Calculated properties

1. α-quartz SiO2 (P3221), As on Si's site, charge 0, spin 1/2, about C2 symmetry, nucleus: O with 1 Si at 1.63 Å and 1 As at 1.74 Å, 1.74 Å from the atom with the most spin, mean of 2 alike: HSE06 (remark: this charge is never the stable one) isotropic ¹⁷O hyperfine coupling a -23.6 MHz, axial ¹⁷O hyperfine coupling b (A∥ = a + 2b) -7.57 MHz, quadrupole coupling eQVzz/h of ¹⁷O -7.88 MHz, field-gradient asymmetry η 0.38, net spin on the atom (in its Voronoi cell) 0.040 electrons, net s spin on the atom (in its PAW sphere) 0.003 electrons
2. HfZrO4 (HZO) (Pc), gallium atom occupying a hafnium lattice site (Ga_{Hf}), polar orthorhombic phase, Hf and Zr in alternate (001) planes, charge +1, spin 1, about C1 symmetry, nucleus: O with 1 Hf at 2.02 Å, 1 Zr at 2.12 Å and 1 O at 2.26 Å, 2.86 Å from the atom with the most spin: PBEsol on HSE06 geometries (remark: a lower, rearranged state exists) isotropic ¹⁷O hyperfine coupling a -11.3 MHz, axial ¹⁷O hyperfine coupling b (A∥ = a + 2b) -38.3 MHz, quadrupole coupling eQVzz/h of ¹⁷O -7.86 MHz, net spin on the atom (in its Voronoi cell) 0.502 electrons
3. beta-gallia (C2/m), copper atom occupying a gallium lattice site (Cu_{Ga}), charge -1, spin 1/2, on the Ga site with 6 O at a mean 2.00 Å, about C1 symmetry, nucleus: O with 2 Ga at 1.80 to 1.89 Å and 1 Cu at 2.05 Å, 2.05 Å from the atom with the most spin: r2SCAN on HSE06 geometries (remark: in a test radical the isotropic part was over 25% off the all-electron value) isotropic ¹⁷O hyperfine coupling a -18.9 MHz, axial ¹⁷O hyperfine coupling b (A∥ = a + 2b) -7.37 MHz
4. monoclinic HfO2 (P21/c), Ni on Hf's site, charge +2, spin 1, about C1 symmetry, nucleus: O with 3 Hf at 2.14 to 2.20 Å, 2.58 Å from the atom with the most spin: DD-PBE0 on HSE06 geometries (remark: a lower, rearranged state exists) isotropic ¹⁷O hyperfine coupling a -23.5 MHz, axial ¹⁷O hyperfine coupling b (A∥ = a + 2b) -59.2 MHz, quadrupole coupling eQVzz/h of ¹⁷O -12.4 MHz, net spin on the atom (in its Voronoi cell) 0.754 electrons
5. alpha-aluminium oxide, copper interstitial defect (Cu_{i}), charge +2, spin 1/2, about Ci symmetry, nucleus: O with 4 Al at 1.89 to 2.08 Å and 1 Cu at 2.06 Å, 2.06 Å from the atom with the most spin, mean of 2 alike: PBEsol on HSE06 geometries isotropic ¹⁷O hyperfine coupling a 3.07 MHz, axial ¹⁷O hyperfine coupling b (A∥ = a + 2b) -0.56 MHz, quadrupole coupling eQVzz/h of ¹⁷O 1.89 MHz, net spin on the atom (in its Voronoi cell) -0.004 electrons
6. AlN (aluminum nitride), oxygen atom occupying a nitrogen lattice site (O_{N}), charge 0, spin 1/2, about Cs symmetry, nucleus: O with 4 Al at 1.85 to 2.03 Å, part of the defect, 2.03 Å from the atom with the most spin: PBEsol on HSE06 geometries (remark: this charge is never the stable one) isotropic ¹⁷O hyperfine coupling a -245 MHz, axial ¹⁷O hyperfine coupling b (A∥ = a + 2b) -7.52 MHz, quadrupole coupling eQVzz/h of ¹⁷O -0.58 MHz, net spin on the atom (in its Voronoi cell) 0.097 electrons
7. ZnO (zinc(II) oxide), complex formed by the zinc vacancy and a nitrogen atom occupying an oxygen lattice site (V_{Zn}–N_{O}), charge 0, spin 1/2, about C1 symmetry, nucleus: O with 4 Zn at 1.92 to 1.99 Å, 2.79 Å from the atom with the most spin: DD-PBE0 on HSE06 geometries (remark: this charge is never the stable one) isotropic ¹⁷O hyperfine coupling a -0.04 MHz, axial ¹⁷O hyperfine coupling b (A∥ = a + 2b) -2.70 MHz, quadrupole coupling eQVzz/h of ¹⁷O -0.97 MHz, net spin on the atom (in its Voronoi cell) 0.013 electrons
8. InGaZnO4 (IGZO) (P2/m), complex formed by a silicon atom occupying a gallium lattice site and a lithium atom occupying a zinc lattice site (Si_{Ga}–Li_{Zn}), Ga and Zn ordered in rows, charge +1, spin 1/2, about C1 symmetry, nucleus: O with 2 Ga at 1.86 to 2.08 Å and 2 Zn at 2.04 to 2.05 Å, 2.68 Å from the atom with the most spin: HSE06 isotropic ¹⁷O hyperfine coupling a -3.10 MHz, axial ¹⁷O hyperfine coupling b (A∥ = a + 2b) -7.61 MHz, quadrupole coupling eQVzz/h of ¹⁷O -2.72 MHz, field-gradient asymmetry η 0.40, net spin on the atom (in its Voronoi cell) 0.039 electrons, net s spin on the atom (in its PAW sphere) 0.001 electrons
9. anatase (titania), nitrogen atom occupying an oxygen lattice site (N_{O}), charge 0, spin 1/2, about C2v symmetry, nucleus: O with 3 Ti at 1.93 to 1.99 Å, 2.75 Å from the atom with the most spin, mean of 4 alike: DD-PBE0 on HSE06 geometries (remark: this charge is never the stable one) isotropic ¹⁷O hyperfine coupling a -9.50 MHz, axial ¹⁷O hyperfine coupling b (A∥ = a + 2b) -6.18 MHz, quadrupole coupling eQVzz/h of ¹⁷O -0.93 MHz, net spin on the atom (in its Voronoi cell) 0.037 electrons
10. Si2N2O (Cmc21), Ti on Si's site, charge -2, spin 1, about C1 symmetry, nucleus: O with 1 Si at 1.57 Å and 1 Ti at 1.91 Å, 1.91 Å from the atom with the most spin: r2SCAN on HSE06 geometries (remark: this charge is never the stable one; the ground state is unsure; in a test radical the isotropic part was over 25% off the all-electron value) isotropic ¹⁷O hyperfine coupling a 3.94 MHz, axial ¹⁷O hyperfine coupling b (A∥ = a + 2b) 0.50 MHz
11. zircon-type hafnium orthosilicate, hafnium vacancy (V_{Hf}), charge +1, spin 1/2, about C1 symmetry, nucleus: O with 1 Si at 1.60 Å and 2 Hf at 2.14 to 2.29 Å, 2.76 Å from the atom with the most spin: r2SCAN on HSE06 geometries (remark: the state is in doubt; in a test radical the isotropic part was over 25% off the all-electron value) isotropic ¹⁷O hyperfine coupling a -3.53 MHz, axial ¹⁷O hyperfine coupling b (A∥ = a + 2b) -6.57 MHz
12. antiferrodistortive strontium titanium oxide, titanium vacancy (V_{Ti}), charge -1, spin 1/2, about C1 symmetry, nucleus: O with 1 O at 1.32 Å, 1 Ti at 2.39 Å and 4 Sr at 2.74 to 2.84 Å, 1.32 Å from the atom with the most spin: r2SCAN on HSE06 geometries (remark: this charge is never the stable one; the state is in doubt; some of the distortion may be the host's own; in a test radical the isotropic part was over 25% off the all-electron value) isotropic ¹⁷O hyperfine coupling a -61.1 MHz, axial ¹⁷O hyperfine coupling b (A∥ = a + 2b) -74.4 MHz